Computed values

formula, symmetry, system, functional, remark, result
monoclinic LiAgLuBiTe4, P2/m, -, PET-MAD-S 1.6 (machine-learned potential), -, shear modulus (Hill average) 17.78 GPa; Young's modulus (Hill average) 46.54 GPa; highest zone-centre vibration of the computed cell 168.2 cm⁻¹; Poisson's ratio (Hill average) 0.309; longitudinal speed of sound in a polycrystal 2.980 km/s; transverse speed of sound in a polycrystal 1.567 km/s
AgTaWMo, Pmmm, -, HSE, -, lowest optical phonon at the zone centre (negative if imaginary) 57.43 cm⁻¹
monoclinic potassium lead hafnium telluride K2PbHfTe4, P2/m, under 2 GPa, GGA-PBEsol, -, volume 32.1 Å³ per atom
trigonal zinc hafnium nitride ZnHfN2, P3m1, under 20 GPa, QSGW, -, calculated band gap 3.73 eV
trigonal RuPt intermetallic, P-3m1, with the lattice vectors of RuNi, GGA-PBEsol, -, resistivity from phonons at 300 K (in the basal plane) 9.576 μΩ cm; resistivity from phonons at 300 K (along c) 12.47 μΩ cm; electron-phonon coupling constant λ 0.580; electrons' mean free path at 300 K 5.497 nm
monoclinic La8Se3S9, Pm, -, MACE-MPA-0+D3(BJ) (machine-learned potential), -, shear modulus (Hill average) 34.70 GPa; Young's modulus (Hill average) 89.83 GPa; highest zone-centre vibration of the computed cell 287.9 cm⁻¹; energy of mixing from La2S3 and La2Se3 in the Pnma structure 1.248 meV/atom; Poisson's ratio (Hill average) 0.294; longitudinal speed of sound in a polycrystal 4.678 km/s
NaLi2VO4, I-42m, -, r²SCAN, -, lowest optical phonon at the zone centre (negative if imaginary) 134.5 cm⁻¹; mean electronic relative permittivity 3.035; long-wavelength refractive index (mean over directions) 1.742
rhombohedral Al5P3BiSb, R3m, -, r²SCAN, doubtful: the gap is so narrow that the bands may be crossed or inverted, calculated band gap 0.02 eV
trigonal scandium indium nitride Sc2InN3, P-3m1, -, r²SCAN, -, lattice constant a 3.240 Å; lattice constant c 7.838 Å; density 5.752 g/cm³; mean distance to the nearest neighbour 2.266 Å; shortest distance from Sc to its first shell of neighbours 2.250 Å; longest distance from Sc to its first shell of neighbours 2.277 Å
rhombohedral yttrium gold sulfide YAuS2, R-3m, -, rev-vdW-DF2, -, volume 26.4 Å³ per atom
WC-type ZrTe, -, +0.75% [11-20] uniaxial strain, HSE, -, calculated band gap 0.00 eV
orthorhombic Ge2S3Te, Pmn21, -, r2SCAN+rVV10, -, lowest optical phonon at the zone centre (negative if imaginary) 11.99 cm⁻¹
tetragonal Al3NP2, P-4m2, -, PET-MAD-S 1.6 (machine-learned potential), -, volume 16.5 Å³ per atom
L12 VPd3, -, "biaxially strained by +2.4% in the (111) plane, cell otherwise fixed", GGA-PBEsol, not the ground state, lowest optical phonon at the zone centre (negative if imaginary) 117.8 cm⁻¹
triclinic ScBi2SbS6, P1, -2.4% [001] uniaxial strain, HSE, -, calculated smallest direct gap 2.459 eV
orthorhombic lanthanum nickel bismuth carbide LaNi2BiC, Cmcm, -, GGA-PBEsol, -, formation energy -0.21 eV per atom
trigonal strontium aluminum carbide SrAl2C2, P-3m1, -, PET-OMat-S (machine-learned potential), -, formation energy -0.14 eV per atom
cubic ScHfMo4 intermetallic, F-43m, -, GGA-PBEsol, -, bulk modulus 192 GPa
monoclinic vanadium niobium tungsten carbide VNbW2C2, Pm, -, GGA-PBEsol, without LO-TO splitting, highest zone-center phonon 728 cm⁻¹
wolframite-type InVO4, P2/c, -, r²SCAN, -, lowest optical phonon at the zone centre (negative if imaginary) 92.86 cm⁻¹
monoclinic platinum nickel oxide PtNiO4, C2/m, -, HSE06+D3(BJ), -, calculated smallest direct gap 1.501 eV
Ba2CuAu, P63/mmc, -1.5% uniaxial strain along [1-100], r²SCAN, -, volume 38.1 Å³ per atom
Ta4SnC2P, P-6m2, -, GGA-PBEsol, -, bulk modulus 213 GPa
tetragonal Ti3Mo2Pt intermetallic, P4/mmm, under 2 GPa, GGA-PBEsol, -, lowest optical phonon at the zone centre (negative if imaginary) 70.22 cm⁻¹